First-principles data

## amorphous InGaZnO$_{4}$ generated with a cooling rate of 3 K/ps, Zn atom (neighbours O at 1.87, 1.96 and 1.98 Å; nearest metal Ga at 2.78 Å; 1.92 Å from the defect) at an O vacancy (charge +1; the missing O was bonded to 2 In and 1 Zn; nearest metals Zn at 1.9 Å, In at 2.0 Å, In at 2.0 Å, Ga at 3.3 Å and Zn at 3.6 Å)
LAK on r2SCAN geometries results
remark: not checked against measurements; a learned potential made the glass; the isotropic part lacks core polarization; this form is never the stable one in HSE06
A$_{iso}$(⁶⁷Zn): 62.5 MHz
⁶⁷Zn hyperfine tensor eigenvalue closest to zero: 55.3 MHz
⁶⁷Zn hyperfine coupling A$_{yy}$ (intermediate-magnitude principal value): 59.4 MHz
zinc-67 principal hyperfine parameter A of largest magnitude: 72.8 MHz

## amorphous Ga-Zn oxide (Ga:Zn = 1:5), Zn atom (neighbours O at 1.97, 1.99, 2.02, 2.13 and 2.25 Å; nearest metal Zn at 2.94 Å; 4.89 Å from the defect) at interstitial H (charge 0; as H on metal; nearest metals Zn at 1.7 Å, Zn at 1.8 Å, Zn at 3.0 Å, Zn at 3.1 Å and Zn at 3.3 Å)
DFT (r2SCAN) results
remark: a learned potential made the glass; the isotropic part lacks core polarization; this form is never the stable one in HSE06
A$_{iso}$(⁶⁷Zn): -7.1 MHz
⁶⁷Zn hyperfine tensor eigenvalue closest to zero: -4.3 MHz
⁶⁷Zn hyperfine coupling A$_{yy}$ (intermediate-magnitude principal value): -8.1 MHz
zinc-67 principal hyperfine parameter A of largest magnitude: -8.9 MHz